Simulation summary

Ca2NiGe2 (C2/m) by DFT (r2SCAN) -> optical reflectivity R at 450 nm 43 %, optical reflectivity R at 550 nm 48 %, optical reflectivity R at 633 nm 45 %, optical reflectivity R at 650 nm 45 %
SrMnSeO$_6$ (P312) by r2SCAN+U -> average net Bader charge per Sr atom 1.72 e, average net Bader charge per Mn atom 2.01 e, average net Bader charge per Se atom 2.92 e, average net Bader charge per O atom -1.11 e
LaCoNi$_2$ (R$\bar{3}$m) by DFT (r2SCAN) -> formation energy per atom -0.2 eV per atom
Y$_3$Rh$_2$Ag (P4/mmm) by DFT (r2SCAN) -> average Bader volume per Y atom 15.4 Å³, average Bader volume per Rh atom 26.6 Å³, average Bader volume per Ag atom 28.0 Å³
CaLaGa3OS6 (P21) by DFT (r2SCAN) -> conduction-band density-of-states effective mass 0.75 m₀, effective DOS N$_c$ (T = 300 K) 1.6e+19 cm^-3, E$_{CB2}$ − E$_{CB1}$ 0.25 eV, hole mass 2.0 m₀, hole DOS effective mass 4.2 m₀, N$_v$ at 300 K 2.2e+20 cm^-3
LaMgIn$_2$ (Cmcm) by DFT (r2SCAN) -> volume-normalized absorption cross section of a small nanosphere in water (400–700 nm) 14 μm²/μm³, volume-normalized absorption cross section of a small nanosphere in water (700–1350 nm) 4.5 μm²/μm³
Mg$_2$MnPd$_5$ (Pbam) by DFT (r2SCAN) -> unscreened plasma frequency 4.37 eV, root-mean-square Fermi velocity 6.15 ×10⁵ m/s, figure of merit ρ$_{0λ}$ 16.8 ×10⁻¹⁶ Ω m², minimum unscreened plasma frequency 3.95 eV, maximum plasma energy ħω_p 4.66 eV, product of bulk resistivity and mean free path (ρ$_{0λ}$) along the optimal axis 15.3 ×10⁻¹⁶ Ω m²
KNa$_3$Tl$_2$I$_6$ (C2/m) by r2SCAN+rVV10 -> Na–I nearest-neighbor distance 3.21 Å, K–I nearest-neighbor distance 3.46 Å, Tl–I nearest-neighbor distance 3.47 Å
K$_3$La$_2$AcSe$_6$ (C2/m) by r2SCAN+rVV10 -> average net Bader charge per K atom 0.80 e, average net Bader charge per La atom 1.86 e, average net Bader charge per Ac atom 2.00 e, average net Bader charge per Se atom -1.35 e
hcp Cu (P6$_3$/mmc) by DFT (r2SCAN) -> imaginary part of the interband dielectric function at 0.5 eV 0.06, imaginary part of the interband dielectric function at 0.75 eV 0.19, imaginary part of the interband dielectric function at 1 eV 0.58, imaginary part of the interband dielectric function at 1.25 eV 1.3, imaginary part of the interband dielectric function at 1.5 eV 3.1, imaginary part of the interband dielectric function at 2 eV 13
SrRhIrP$_2$ (P3$_2$21) by DFT (r2SCAN) -> average Bader volume per Sr atom 17.6 Å³, average Bader volume per Rh atom 17.9 Å³, average Bader volume per Ir atom 22.9 Å³, average Bader volume per P atom 17.0 Å³
FeNi$_6$Zn$_5$ (Cmmm) by DFT (r2SCAN) -> electric field gradient V$_{zz}$ at Fe -0.81 ×10²¹ V/m², (V$_{xx}$ − V$_{yy}$)/V$_{zz}$ at the Fe site 0.34
Sr6Se5S (C2/m) by hybrid DFT (HSE06) -> calculated minimum direct band gap 3.60 eV, calculated band gap with SOC 2.97 eV, calculated min. direct gap (incl. SOC) 3.55 eV
C$_{12}$H$_{15}$Cl$_2$NO$_4$ (P$\bar{1}$) by r2SCAN+rVV10 -> formation energy per atom -0.3 eV per atom
K$_3$Sm$_3$HfS$_8$ (R$\bar{3}$m) by r2SCAN+rVV10 (remark: 4f levels left out) -> calculated minimum direct band gap 2.21 eV, calculated band gap with SOC 2.15 eV, calculated min. direct gap (incl. SOC) 2.15 eV
Li$_4$RaN$_2$ (I4$_1$/amd) by DFT (r2SCAN) -> average net Bader charge per Li atom 0.85 e, average net Bader charge per Ra atom 1.24 e, average net Bader charge per N atom -2.31 e